Simulation summary

| compound | space group | system | functional | maximum displacement of a host atom from its unrelaxed position [Å] |
|---|---|---|---|---|
| ordered YTa0.5Nb0.5O4 | C2, #5 | neutral oxygen interstitial (O(i)), 24 atoms/cell | GGA-PBE | 0.860 |
| W2MoSi6 | C222, #21 | neutral hydrogen at an interstitial site (H(i)), 36 atoms/cell | GGA-PBE | 0.155 |
| ZrSiC2 | R3m, #160 | neutral oxygen at an interstitial site (O(i)), 64 atoms/cell | r²SCAN | 0.564 |
| manganese(II) metaphosphate | P-31m, #162 | neutral oxygen interstitial (O(i)), 27 atoms/cell | GGA-PBEsol | 0.809 |
| Ba2IrO4 | I4/mmm, #139 | neutral barium interstitial (Ba(i)), 35 atoms/cell | r²SCAN | 0.626 |
| rock-salt zirconium(III) nitride | - | neutral hydrogen at an interstitial site (H(i)), 32 atoms/cell | GGA-PBEsol | 0.126 |
| TaNbC2 | R-3m | neutral O interstitial, 32-atom cell | GGA-PBE | 0.364 |
| Ge5Si | P3m1, #156 | neutral silicon interstitial (Si(i)), 24 atoms/cell | GGA-PBEsol | 1.513 |
| Ge3N4 | I-43d | neutral Cu interstitial, 28-atom cell | GGA-PBEsol | 0.373 |
| strontium dialuminate | C2/c, #15 | neutral strontium interstitial (Sr(i)), 24 atoms/cell | GGA-PBEsol | 1.544 |
| ordered InAl0.5Ga0.5S3 | R3, #146 | neutral lithium at an interstitial site (Li(i)), 30 atoms/cell | GGA-PBEsol | 0.356 |
| Bi3As5 | R3m, #160 | neutral hydrogen at an interstitial site (H(i)), 32 atoms/cell | GGA-PBE | 0.455 |
| elemental lithium | Im-3m, #229 | neutral lithium interstitial (Li(i)), 54 atoms/cell | GGA-PBE | 1.213 |
| ordered Mg0.75Zn0.25S | Pm-3m, #221 | neutral zinc interstitial (Zn(i)), 32 atoms/cell | GGA-PBEsol | 1.082 |
| chalcopyrite magnesium silicon arsenide | - | neutral silicon interstitial (Si(i)), 32 atoms/cell | r²SCAN | 0.713 |
| ordered Ga0.5Al1.5O3 | R3, #146 | neutral lithium at an interstitial site (Li(i)), 40 atoms/cell | GGA-PBEsol | 0.293 |
| TaW3Si8 | P4/mmm, #123 | neutral oxygen at an interstitial site (O(i)), 24 atoms/cell | r²SCAN | 0.214 |
| Au5CoSn6 | P-3m1, #164 | neutral cobalt interstitial (Co(i)), 36 atoms/cell | GGA-PBEsol | 0.142 |
| K2ZrO3 | Pnma | neutral O interstitial, 24-atom cell | r²SCAN | 0.353 |
| Cd2SnS3 | P-3m1, #164 | neutral argon at an interstitial site (Ar(i)), 24 atoms/cell | r²SCAN | 2.203 |
| Sn3Si | P-4m2 | neutral Li interstitial, 32-atom cell | GGA-PBE | 0.075 |
| ZrSeTe | P3m1 | neutral Se interstitial, 27-atom cell | PBE+D3(BJ) | 0.436 |
| TaWSSe3 | P3m1, #156 | neutral sulfur interstitial (S(i)), 24 atoms/cell | rVV10 | 1.802 |
| CSi3 | P3m1, #156 | neutral carbon interstitial (C(i)), 36 atoms/cell | r²SCAN | 1.188 |